First-principles data

BaAu2H (Imm2) / r²SCAN / minimum over directions of the r2SCAN phonon-limited resistivity ρ at room temperature 15.99 uOhm cm / resistivity ratio of the least conductive to the most conductive direction at the r2SCAN level 3.78 / r2SCAN electron-phonon resistivity at 77 K in the Ziman approximation 4.87 uOhm cm / r2SCAN phonon-limited TCR at room temperature 0.359 % per K / electron transport lifetime τtr at room temperature (Drude model, r2SCAN) 17.2 fs / plasma energy ħω_p (r2SCAN) 3.62 eV
ZrRe2 (Fd-3m) / r²SCAN / E_form -0.38 eV/atom